First-principles data

When an ordered monolayer of the amine C4H11N (R-NH2 → RNH2*, R = butyl) on bare (0001)-oriented α-Al2O3 substrate (packing density 3.41 molecules/nm², 2 per supercell) is calculated with rev-vdW-DF2 (remark: this kind of calculation missed its lab check; such tilts were far too large), the mean tilt of the tails from the surface normal is 64 degrees.